Crystal	Space group	Case	Method	Result
Ir-Rh-Zn compound IrRh2Zn	#139	-	TM	density of states within about 0.2 eV of the Fermi energy 0.713 states/eV per atom; mean magnitude of the group velocity on the Fermi surface 3.662 10⁵ m/s
In2AlNSb2	#156	at p = 6 GPa	r2SCAN+rVV10	volume per atom 23.6 Å³ per atom